When Os on Ge's site in rutile GeO2 in P42/mnm (charge 0, spin 1, about D2h symmetry, nucleus: Os with 6 O at 1.95 to 1.97 Å, part of the defect and with the most spin) is calculated with HSE (remark: transition-metal guests' couplings missed their lab check; much of the isotropic part may be the PAW potential's error; the PAW potential made test molecules' isotropic parts too large; the orbital term is left out, and may be large; the isotropic part lacks core polarization; in a test radical the isotropic part was over 25% off the all-electron value), the isotropic ¹⁸⁹Os hyperfine coupling a is -365 MHz.